First-principles data

ordered In0.6Ga0.4P0.6As0.4 (R3m), (11-20)-oriented surface, 8.2 Å film by r2SCAN meta-GGA -> electron affinity 3.90 eV
WSSe, 2D sheet by DFT (PBE) (remark: doubtful) -> electron affinity 3.91 eV
TaAs (I41md), (100)-oriented surface, 3.4 Å film by HSEsol -> electron affinity 4.75 eV
TlYBr4 (Cmmm), (010)-oriented surface, 15.7 Å film by DFT (PBE) -> electron affinity 3.51 eV
chalcopyrite AlAgSe2, (110)-oriented surface, 4.3 Å film by DFT (PBE) -> electron affinity 3.55 eV
Cd2SeTe (P3m1), (11-20) surface, 8.9 Å film by DFT (PBE) -> electron affinity 3.92 eV
ordered Sb2Se0.5Te2.5 (C2/m), 2D sheet, 2 layers by PBE+D3 -> electron affinity 4.39 eV
In2AlP2As (P3m1), (11-20) surface, 8.3 Å film by revTPSS -> electron affinity 3.93 eV
rhombohedral MoS2, 2D sheet, 2 layers by PBE+D3(BJ) (remark: doubtful) -> electron affinity 4.24 eV; vs lab value: MoS2 (P63/mmc): electron affinity 4 eV
beta-AlGaO3, (001)-oriented surface, 11.2 Å film by PBE+D4 -> electron affinity 5.83 eV
ZrHf2S6 (C2/m), 2D sheet, 2 layers by PBE+D3(BJ) -> electron affinity 5.27 eV
ordered AlP0.5As0.5 (P3m1), (11-20)-oriented surface, 4.0 Å film by HSE06@PBE -> electron affinity 3.42 eV
ordered In0.8Al0.2P0.6As0.4 (Cm), (010)-oriented surface, 6.2 Å film by DFT-LDA -> electron affinity 4.83 eV
Ge (Ia-3), (110)-oriented surface, 9.8 Å film, hydrogen-capped by DFT (PBEsol) -> electron affinity 4.09 eV
ZnHgCdTe3 (Imm2), (010)-oriented surface, 4.5 Å film by DFT (PBE) -> electron affinity 3.54 eV
2H-WTe2, 2D sheet, 3 layers by rev-vdW-DF2 -> electron affinity 3.92 eV